Calculated properties

[r2SCAN meta-GGA] Mg at the Σ5 (001) twist grain boundary in bcc Mo, substituting for Mo, 1.01 solute atoms per nm²: nearest-neighbour Mg–Mo spacing (minimum) = 2.73 Å, Mg solute Bader net charge = 1.56 e, expansion normal to the boundary relative to the clean boundary = 0.03 Å